Computed values

According to SevenNet-l3i5 (machine-learned potential), Nb8Ru3IrCo12 [R-3m, No. 166] (remark: doubtful: the cell and its end members may not have kept one structure) has an energy of mixing from Nb2IrCo3 and Nb2RuCo3 in the R-3m structure of -0.216 meV/atom.